Calculated properties

compound  system  theory  remark  result
the reaction Si2H6* → SiH3SiH2* + H* on Mo(110) precovered with 8.9 Cl per nm²  1.12 nm² cell  r2SCAN+rVV10//rev-vdW-DF2  the same calculation in rev-vdW-DF2 missed its lab check on clean surfaces' barriers; an adsorbed state may be short-lived; the layer rearranges into a higher form than its reference, and a lower one may exist; the barrier may be far too high, as the top wasn't joined to the reactant; getting through the layer probably has a higher barrier; no saddle, as the path falls straight to the products  maximum energy along the proposed reaction path, relative to the adsorbed reactant 0.45 eV
dissociation of adsorbed AlHCl2 into adsorbed AlHCl and Cl on the Al/Ni-terminated NiAl(110) surface  -  rev-vdW-DF2  this method missed its lab check; no saddle was found on the path  maximum energy along the proposed reaction path, relative to the adsorbed reactant 0.47 eV; E_max(proposed path) − E(gas-phase reactant) -1.45 eV
surface decomposition of AlClI2* to AlI2* + Cl* on the Al termination of Al3Ta(110)  -  RPBE//rev-vdW-DF2  no saddle was found on the path  maximum energy along the proposed reaction path, relative to the adsorbed reactant 0.30 eV; E_max(proposed path) − E(gas-phase reactant) -1.26 eV
the reaction AlH(N(CH3)2)* → Al(N(CH3)2)* + H* on Al-terminated γ-TiAl(110)  -  rev-vdW-DF2  this method missed its lab check; no saddle, as the path falls straight to the products  maximum energy along the proposed reaction path, relative to the adsorbed reactant 0.25 eV